The La_Hf-V_O associate in baddeleyite-type hafnium oxide (charge 0, spin 1/2, on the O site with 3 Hf at a mean 2.08 Å, about C1 symmetry, nucleus: Hf with 7 O at 2.03 to 2.26 Å, 3.52 Å from the atom with the most spin) was studied in DD-PBE0 on HSE06 geometries (remark: hardly checked against measurements for such a metal; the orbital term is left out, and may be large; the isotropic part lacks core polarization), where its isotropic ¹⁷⁷Hf hyperfine coupling a equals 14.2 MHz and its axial ¹⁷⁷Hf hyperfine coupling b (A∥ = a + 2b) equals 0.64 MHz.